formula & space group & system & functional & remark & result \\
\hline
the reaction Ta(N(CH3)2)5(NH)* + H* → Ta(N(CH3)2)4(NH)* + HN(CH3)2* on N-terminated ε-TaN(10-11) & - & - & optB88-vdW//rev-vdW-DF2 & this method puts whole depositions too far uphill & ΔE of reaction with adsorbates at infinite separation -1.80 eV \\
O vacancy near the amorphous La$_2$O$_3$/amorphous HfO$_2$ interface & - & within a-HfO$_2$, 5.4 Å beyond interface 1, first shell of 3 Hf & r2SCAN & one site in one model; not converged with the cell's size; a lower structure may be missing; the same calculation in HSE06 missed its lab check & effective correlation energy U_eff at charge state +1 -0.50 eV \\
diamond cubic silicon & - & S on a lattice site adjacent to N at an interstitial site, charge 0, spin 1/2, about Cs symmetry, nucleus: Si with 1 N at 1.77 Å and 3 Si at 2.24 to 2.34 Å, 4.38 Å from the atom with the most spin & HSE06 & the cell is far too small for this state; the isotropic part lacks core polarization & isotropic hyperfine constant a(²⁹Si) -46.8 MHz; anisotropic part b of the silicon-29 hyperfine interaction (where A∥ = a + 2b) -1.02 MHz \\
HfO$_2$/SiO$_2$ gate stack on Si$_{0.75}$Ge$_{0.25}$(001) biaxially strained to Si & - & Si dangling bond (backed by two Ge and one Si) with Sb in place of the Si (charge 0; 0.2 Å into the Si0.75Ge0.25 from the Si0.75Ge0.25/SiO2 interface at the channel's lower face; nearest its centre are Sb at 0.0 Å, Ge at 2.6 Å and Ge at 2.6 Å) in a stack & PBEsol on HSE06 geometries & atoms' shifts narrowly missed their lab check; one small model of the interface; the alloy is an ordered stand-in & defect-induced initial-state ΔE$_B$(O 1s) for one atom at a distance of 3.8 Å from the defect center 0.03 eV; defect-induced Si 2p XPS binding energy shift in the initial-state approximation, averaged over 2 atoms located 3.8 Å from the center of the defect -0.01 eV; defect-induced Si 2p XPS binding energy shift in the initial-state approximation, averaged over 3 atoms located 3.9 Å from the center of the defect 0.00 eV; defect-induced initial-state ΔE$_B$(Si 2p) for one atom at a distance of 4.0 Å from the defect center 0.01 eV \\
anatase (titania) & - & Co substitutional on Ti, M$_{tot}$ = 3 μ_B at q = +2, M$_{tot}$ = 2 μ_B at q = +1, metastable state at q = +2 & HSE06 & the same atoms are lower as another defect; such energies were too low in their lab check & vertical emission energy for radiative electron capture at charge state +2 2.02 eV \\
diffusion of the interstitial O along the coincidence interface of Al3Sc(111) with Ti(0001) & - & matched at 1:4 surface cells, rotated by 0°, Ti strained by -1.6% and -1.6% & PBEsol & the same calculation in r2SCAN missed its lab check; an idealized interface; the defect probably lies lower away from the interface & migration energy along [10$\bar{1}$] 1.03 eV; migration energy along [$\bar{1}$2$\bar{1}$] 1.03 eV; lowest activation energy for migration along the boundary minus that in the bulk 0.61 eV; migration barrier in the easiest direction minus the bulk's, plus the segregation energy -1.02 eV \\
surface SiH$_3$N(CH$_3$)$_2$ splitting into N(CH$_3$)$_2$ and SiH$_3$, all adsorbed, on Co/Si-terminated CoSi(100) precovered with 3.4 CH$_2$CHCH$_2$ per nm² & - & simulation cell of 1.17 nm² in the surface plane & rev-vdW-DF2 & this method missed its lab check on clean surfaces' barriers; an adsorbed state may be short-lived; it may split as it lands; the layer rearranges into a higher form than its reference, and a lower one may exist; only an estimate, as no saddle converged & transition-state energy relative to the adsorbed reactant 1.47 eV \\
Mo adatom on pseudomorphic 2 ML Pd/W(110) & - & - & r²SCAN+rVV10 & not checked against measurements; the adatom is metastable, as it's lower once it enters or rearranges the surface; it may sink or react before it hops; the added element's arrangement is assumed & activation barrier for atomic exchange between the adatom and the surface layer 0.295 eV \\
near-interfacial V_O defect with one N atom added, a-HfO$_2$ on a-SiO$_2$ & - & a-HfO$_2$ side of interface 1, d = 5.5 Å & r2SCAN & one site in one model; a lower structure may be missing; the passivant doesn't stay bonded at the defect; includes a wider rearrangement of the stack; an unsure charge correction; not checked against measurements & energy released on binding a free N atom, with the Fermi level at the valence-band maximum of amorphous HfO$_2$ 6.12 eV \\
a shorted capacitor of polar (Pca21) ZrO2 (001) between Mo(110) electrodes & - & 8 cation planes thick, bcc Mo strained to fit the film, abrupt single-domain model, polarization counted from cubic fluorite, with 1/2 F added for each outermost cation at its top interface, at the bottom electrode & PBEsol on r²SCAN+rVV10 geometries & the same calculation in r2SCAN+rVV10 missed its lab check; includes any change in the interface's bonding & change in electron Schottky barrier height on polarization reversal (P away from minus toward the electrode) -0.01 eV \\
reaction PH$_3$* → PH$_2$* + H* on Mo$_5$Si$_3$(110) & - & - & non-spin-polarized r²SCAN+rVV10//rev-vdW-DF2 in VASP & the same calculation in rev-vdW-DF2 missed its lab check; these minima needn't be the lowest & forward barrier height from the neighbouring reactant-side minimum to the transition state 0.037 eV; reverse barrier from the local minimum just after the transition state 0.231 eV \\
wurtzite aluminum nitride & P6$_3$mc & Hf substitutional on Al adjacent to a Zn substitutional on Al, charge -1, spin 1/2, about Cs symmetry, nucleus: Zn with 4 N at 2.00 to 2.05 Å, part of the defect, 3.05 Å from the atom with the most spin & r²SCAN on HSE06 geometries & the isotropic part lacks core polarization & ⁶⁷Zn Fermi contact parameter a -0.69 MHz; ⁶⁷Zn dipolar hyperfine coupling T (A∥ = a$_{iso}$ + 2T) 0.06 MHz \\